Ag4AlSn (P4/mmm) was studied in r²SCAN, where its Ag–Al nearest-neighbor distance equals 2.71 Å, its nearest-neighbour Ag–Ag distance equals 2.89 Å and its Ag–Sn nearest-neighbor distance equals 3.07 Å.

the Pd-Cu-Zn compound Pd$_5$Cu$_2$Zn$_2$ (Cm) was studied in r²SCAN, where its Pd–Cu nearest-neighbor distance equals 2.56 Å, its Cu–Zn nearest-neighbor distance equals 2.57 Å and its Pd–Zn nearest-neighbor distance equals 2.57 Å.

CoNi2 (Immm) was studied in r²SCAN, where its nearest-neighbour Co–Co distance equals 2.44 Å and its nearest-neighbour Ni–Ni distance equals 2.44 Å.

Within r²SCAN, Ba$_3$GaSb$_2$O$_9$ (P$\bar{3}$m1) is found to have a Sb–O nearest-neighbor distance of 2.02 Å, a Ga–O nearest-neighbor distance of 2.04 Å and a Ba–O nearest-neighbor distance of 2.88 Å.

the V-Fe-Co compound VFe$_6$Co (P4/mmm) was studied in r²SCAN, where its Fe–Co nearest-neighbor distance equals 2.46 Å, its nearest-neighbour Fe–Fe distance equals 2.46 Å and its V–Fe nearest-neighbor distance equals 2.50 Å.

Within r²SCAN, yttrium magnesium sulfide (Y$_6$MgS$_8$) (Fm$\bar{3}$m) is found to have a Mg–S nearest-neighbor distance of 2.64 Å and an Y–S nearest-neighbor distance of 2.75 Å.

Within r2SCAN+U, Zr3TiF15 (C2/c) is found to have a Ti–F nearest-neighbor distance of 1.98 Å and a Zr–F nearest-neighbor distance of 2.07 Å.

KBaSbS$_4$ (P2$_1$/m) was studied in r2SCAN+rVV10, where its Sb–S nearest-neighbor distance equals 2.32 Å, its Ba–S nearest-neighbor distance equals 3.16 Å and its K–S nearest-neighbor distance equals 3.22 Å.

Within r²SCAN, GdSi2 (I41/amd) is found to have a nearest-neighbour Si–Si distance of 2.34 Å and a Gd–Si nearest-neighbor distance of 3.10 Å.

Within r2SCAN+U, CrGeO$_4$ (Cmmm) is found to have a Ge–O nearest-neighbor distance of 1.88 Å and a Cr–O nearest-neighbor distance of 1.89 Å.

Within r2SCAN+U, sodium magnesium cobalt fluoride (NaMgCo$_2$F$_8$) (Cmmm) is found to have a Co–F nearest-neighbor distance of 1.91 Å, a Mg–F nearest-neighbor distance of 1.97 Å and a Na–F nearest-neighbor distance of 2.18 Å.

Within r²SCAN, Ni4PtCu15 (P4/mmm) is found to have a nearest-neighbour Cu–Cu distance of 2.50 Å, a Ni–Cu nearest-neighbor distance of 2.50 Å and a Pt–Cu nearest-neighbor distance of 2.54 Å.